At the DFT-r2SCAN level, tetragonal perovskite O3SnTi shows an in-plane (ab) electron effective mass of 0.88 mₑ.

At the DFT-r2SCAN level, Pd2SnGe in Pmc21 shows a ρλ along the worst axis of 23.3 ×10⁻¹⁶ Ω m².

According to r2SCAN+U, CoCrCsF6 in C2/m has a principal component of the electric field gradient at the cesium site of -0.56 ×10²¹ V/m², an electric field gradient asymmetry η at the cesium nucleus of 0.36, a magnitude of e²qQ/h at the Cs site of 0.046 MHz, a frequency of the uppermost Cs NQR line of 0.010 MHz, a principal component of the electric field gradient at the cobalt site of 8.91 ×10²¹ V/m² and an electric field gradient asymmetry η at the cobalt nucleus of 0.63.

At the DFT-r2SCAN level, Al2BaSi2 in I4/mmm shows an elastic tensor component C11 of 97.7 GPa, an elastic tensor component C12 of 41.3 GPa, an elastic tensor component C13 of 41.0 GPa, an elastic tensor component C33 of 45.3 GPa, an elastic tensor component C44 of 30.1 GPa and an elastic tensor component C66 of 40.8 GPa.

At the DFT-r2SCAN level, Ag3F3O3Ru in R3 shows a bare plasma frequency ωpl of 0.82 eV, a r.m.s. Fermi speed of 0.99 ×10⁵ m/s, a figure of merit ρ0λ of 78.0 ×10⁻¹⁶ Ω m², a smallest principal plasma frequency of 0.66 eV, a maximum plasma energy ħω_p of 0.89 eV and a resistivity–mean free path product along the best axis of 68.7 ×10⁻¹⁶ Ω m².

According to DFT-r2SCAN, As7Rh12Sr2 in P-6 has a bare plasma frequency ωpl of 1.83 eV, a r.m.s. Fermi speed of 1.82 ×10⁵ m/s, a figure of merit ρ0λ of 30.0 ×10⁻¹⁶ Ω m², a smallest principal plasma frequency of 1.72 eV, a maximum plasma energy ħω_p of 2.02 eV and a resistivity–mean free path product along the best axis of 24.7 ×10⁻¹⁶ Ω m².

According to r2SCAN + SOC, HfLi2S3 in C2/c has a valence-band spin-orbit splitting ΔSO of 0.16 eV, a spin-splitting energy ΔE (VB) of 0.00 meV, a valence-band spin-splitting coefficient α of 0.00 eV Å, a spin-splitting energy ΔE (CB) of 0.00 meV and a spin-splitting strength α in the conduction band of 0.00 eV Å.

According to r2SCAN + SOC, RaH2 in P63/mmc has a spin-splitting energy ΔE (VB) of 0.00 meV, a valence-band spin-splitting coefficient α of 0.00 eV Å, a spin-splitting energy ΔE (CB) of 0.00 meV and a spin-splitting strength α in the conduction band of 0.00 eV Å.

At the r2SCAN+rVV10 level, C13H13F3O3S in Cc shows a distance between the nearest carbon and hydrogen atoms of 1.08 angstrom, a distance between the nearest carbon and oxygen atoms of 1.22 angstrom, a minimum C–C interatomic distance of 1.34 angstrom, a distance between the nearest carbon and fluorine atoms of 1.34 angstrom and a distance between the nearest carbon and sulfur atoms of 1.71 angstrom.

At the DFT-r2SCAN level, La2InSn2 in P4/mbm shows an absorption cross section per particle volume (C_abs/V) for a small sphere immersed in water, 400 to 700 nm of 14 μm²/μm³ and an absorption cross section per particle volume (C_abs/V) for a small sphere immersed in water, 700 to 1350 nm of 5.0 μm²/μm³.

According to r2SCAN+U shifted to the HSE06 gap, Ba2ClCo2F7 in P2_1/m has a photon energy at which the direct absorption coefficient reaches 1 μm⁻¹ of 5.93 eV, a calculated E_onset − Eg of 1.01 eV, a photon energy at which the direct absorption coefficient reaches 10 μm⁻¹ of 6.97 eV, a 589 nm absorption coefficient due to k-conserving transitions of 0.00 per μm and an ideal solar conversion efficiency of a 0.5 micron thick PV cell without phonon-assisted absorption of 0.0 %.

According to DFT-r2SCAN, CsIO3 (caesium iodate) in R3m has a pressure derivative of the band gap of -146 meV/GPa, a calculated dE_g/d ln V of 3.33 eV, a calculated aV (lowest direct gap) of 3.33 eV and a K of 22.8 GPa.